Q: What does MACE-MPA-0 (machine-learned potential) give for Al₄Ga₃As₇ in R3m, rhombohedral (remark: without LO-TO splitting)?
A: The highest optical phonon frequency at Γ is 344 1/cm.